Simulation summary

Calculations on Ta₂Si (I4/mcm, no. 140) with DFT-PBEsol (remark: without LO-TO splitting) yield a highest zone-center phonon frequency of 438 cm-1.